Task: estimate the transition-state theory on r2SCAN+rVV10 result for the reaction SnCl4 → SnCl3* + Cl* (opening one of the surface's Si-O bonds) on amorphous SiO2 after drying, with exposed, strained Si and a free OH coverage of 1.4 per nm² (lateral cell area 1.45 nm², under 10 Pa of gas) (remark: this method missed its lab check on sticking probabilities; an unconfirmed saddle; one patch of a glass that a learned potential made; the slab has a lower form; with estimated vibrations).
Answer: log₁₀ of the net reaction rate per surface site (s⁻¹) at 150 °C, side reactions ignored 1.9, log₁₀ of the net reaction rate per surface site (s⁻¹) at 250 °C, side reactions ignored 1.5, log₁₀ of the net reaction rate per surface site (s⁻¹) at 350 °C, side reactions ignored 1.3 and log₁₀ of the net reaction rate per surface site (s⁻¹) at 450 °C, side reactions ignored 1.2

Q: What does transition-state theory on r2SCAN+rVV10 give for the reaction Mo(CO)6 → Mo(CO)5* + CO at a full inhibitor layer of butanal (bound by butanal → C4H8O*; 0.9 per nm²) on amorphous Si3N4 with 4.3 NH2 and 4.3 NH per nm² (1.16 nm² cell, gas at 10 Pa) (remark: not checked against measurements; its edge-sharing tetrahedra may be unusually reactive; one patch of a glass that a learned potential made; the slab has a lower form; with estimated vibrations)?
A: The log₁₀ of the net reaction rate per surface site (s⁻¹) at 150 °C, side reactions ignored is -8.0, the log₁₀ of the net reaction rate per surface site (s⁻¹) at 250 °C, side reactions ignored is -6.6 and the log₁₀ of the net reaction rate per surface site (s⁻¹) at 350 °C, side reactions ignored is -5.5.